DFT results

r2SCAN meta-GGA gives the (10-11) facet of C14 TiZn<sub>2</sub> (P6<sub>3</sub>/mmc, no. 194) (outermost layer half a plane of Ti, subsurface TiZn) a work function of 4.0 eV.